First-principles data

* a P vacancy near the interface of pseudomorphic In0.5Ga0.5As on InP(001), 5.2 Å into the InP from interface 1, at a site bonded to 4 In: HSE06 (remark: one site in one model; one charge is only metastable; this method missed its lab check) thermodynamic charge transition level ε(+1/-1) referenced to the InP valence band maximum 1.05 eV, conduction band minimum of InP minus the (+1/-1) charge transition level 0.27 eV
* oxygen vacancy near the interface between Al2O3 and In-terminated InP(001), 3.3 Å into the amorphous Al2O3 from interface 2, the lower cation-terminated (001) face of InP against Al2O3, at a site bonded to 3 Al: HSE06 (remark: one site in one model; one charge is only metastable; a nearby site is lower; a lower state of another sort isn't counted; includes a wider rearrangement of the stack; a lower structure may be missing; this method missed its lab check) thermodynamic charge transition level ε(+2/+1) referenced to the InP valence band maximum 2.14 eV, conduction band minimum of InP minus the (+2/+1) charge transition level -0.82 eV, (+2/+1) charge transition level above the VBM of amorphous Al2O3 3.60 eV, thermodynamic transition level (+2/+1), energy below the conduction band minimum of amorphous Al2O3 1.83 eV, thermodynamic charge transition level ε(+2/0) referenced to the InP valence band maximum 1.55 eV, conduction band minimum of InP minus the (+2/0) charge transition level -0.23 eV